DFT results

Crystal, Space group, Functional, Magnetization M [μ_B/atom]
Ga₂ZnZr₂, "Fdd2, orthorhombic", r2SCAN, 0.00